Computed values

At the r²SCAN level, interstitial hydrogen in Pt3In2 [No. 194] shows a binding energy for single-H insertion of -0.27 eV, a change in cell volume induced by one extra hydrogen atom of 4.5 Å³ and a H-induced change in net cell magnetic moment (one atom added) of 0.00 Bohr magnetons.